orthorhombic Mo2Ti2CN in Imm2 | PET-MAD-S 1.6 (machine-learned potential) | bulk elastic modulus: 213 GPa
tetragonal Ru4Nb4CN3 in I4mm | PET-OMat-S (machine-learned potential) | bulk elastic modulus: 277 GPa
orthorhombic Zn5Ni in Amm2 | r2SCAN meta-GGA | bulk elastic modulus: 119 GPa
tetragonal NiHfGe2 in P4/nmm | MACE-MPA-0 (machine-learned potential) | bulk elastic modulus: 123 GPa
trigonal ZnCaO2 in P3121 | DFT (PBEsol) | bulk elastic modulus: 111 GPa
cubic Ir3Cr in Pm-3m | DFT (PBEsol) | bulk elastic modulus: 348 GPa
hexagonal CoIrTa in P63/mmc | MACE-MPA-0 (machine-learned potential) | bulk elastic modulus: 320 GPa
monoclinic AlGa3PN2As in Pm | PET-OMAD-S (machine-learned potential) | bulk elastic modulus: 111 GPa
Sc6RuCo in I4/mmm | r2SCAN meta-GGA (remark: doubtful) | bulk elastic modulus: 74 GPa
tetragonal CaCs2Cl2I2 in I4/mmm | PET-OMat-S (machine-learned potential) | bulk elastic modulus: 13 GPa
orthorhombic Ir3Ru3ZrHf2Sc3 in Imm2 | r2SCAN meta-GGA | bulk elastic modulus: 192 GPa
orthorhombic AuV5 in Cmmm | MACE-MPA-0 (machine-learned potential) | bulk elastic modulus: 165 GPa
tetragonal Ta2TiHfGe2 in I4mm | DFT (PBEsol) | bulk elastic modulus: 163 GPa
Au3Ag2In in P2/m | PET-OMAD-S (machine-learned potential) (remark: doubtful) | bulk elastic modulus: 119 GPa
orthorhombic Bi3Hf in Cmcm | PET-OMat-S (machine-learned potential) | bulk elastic modulus: 55 GPa
Sc3GeTe2 in C2/c | DFT (PBEsol) | bulk elastic modulus: 73 GPa
tetragonal Co2RhFe in I-4m2 | PET-OMat-S (machine-learned potential) | bulk elastic modulus: 138 GPa
monoclinic Mo3S4Te2 in Cm | r²SCAN+rVV10 | bulk elastic modulus: 50 GPa
hexagonal FeMn5 in P-6m2 | PET-OMat-S (machine-learned potential) | bulk elastic modulus: 148 GPa
tetragonal ZnPd6Si in I4/mmm | PET-OMat-S (machine-learned potential) | bulk elastic modulus: 160 GPa
tetragonal Al5AgTi4 in P4/mmm | EAM (force field) | bulk elastic modulus: 72 GPa
MgScTiS4 in Imma | SevenNet-0 (machine-learned potential) | bulk elastic modulus: 68 GPa
NbCu2 in I4/mmm | DFT (PBEsol) | bulk elastic modulus: 175 GPa
orthorhombic lithium tetraselenophosphate (Li3PSe4) in Pmn21 | DFT (PBEsol) | bulk elastic modulus: 27 GPa